An iodine atom occupying a sulfur lattice site (I_{S}) (site 2 of 3) in ordered Ga0.625Al0.375Se0.625S0.375 (P3m1) (doped with 16.7% iodine) was studied in r2SCAN+D3(BJ), where its calculated gap between filled and empty levels equals 0.000 eV.